Computed values

a bilayer of PtSSe (S-Pt-Se from the bottom) on PtSSe (Se-Pt-S from the bottom) in AcB AcB stacking, sites lettered from the bottom, anions in capitals / HSE06-D3(BJ) on r2SCAN+rVV10 geometries (remark: not checked against measurements; sensitive to the layer spacing, which this method didn't relax) / relative energy with respect to AcB CbA stacking -104.19 meV per unit cell